CH2NH on Si-terminated C54-TiSi2(111) | detailed balance with unit sticking on rev-vdW-DF2 (remark: this method missed its lab check on binding energies) | log10 of the thermal desorption rate constant k_des in s⁻¹ at 200 °C -0.3 | log10 of the thermal desorption rate constant k_des in s⁻¹ at 300 °C 2.9 | log10 of the thermal desorption rate constant k_des in s⁻¹ at 400 °C 5.0
an adlayer of CH3CH(CH2)CH3 on Al/Co-terminated CoAl(110), 0.91 nm² cell | RPBE//rev-vdW-DF2 (remark: not checked against measurements) | adlayer formation energy per adsorbate at 1.1/nm², with gaseous CH4 and H2 as reference states 3.37 eV | adlayer formation energy per adsorbate at 2.2/nm², with gaseous CH4 and H2 as reference states 3.39 eV | adlayer formation energy per adsorbate at 3.3/nm², with gaseous CH4 and H2 as reference states 3.57 eV | adlayer formation energy per adsorbate at 4.4/nm², with gaseous CH4 and H2 as reference states 3.74 eV | adlayer formation energy per adsorbate at 5.5/nm², with gaseous CH4 and H2 as reference states 4.58 eV
4H-SiC (space group P6_3mc), v_C defect, 4H polytype, charge -1, spin 1/2, on the quasi-cubic site of C, about Cs symmetry, nucleus: C with 4 Si at 1.86 to 1.89 Å, 3.73 Å from the atom with the most spin, mean of 2 alike | DD-PBE0 on HSE06 geometries | ¹³C isotropic hyperfine parameter a_iso 2.00 MHz | anisotropic ¹³C HFC A_aniso (A∥ = A_iso + 2A_aniso) 1.05 MHz | local spin population from Voronoi analysis 0.009 electrons
InMe3 adsorbed on bare rutile TiO2(110), 0.87 intact molecules per nm² | RPBE-D3//r²SCAN+rVV10 (remark: not checked against measurements; depends on the slab's thickness; at best metastable, as a reacted form is lower in r2SCAN+rVV10) | adsorption energy (negative if bound) -0.98 eV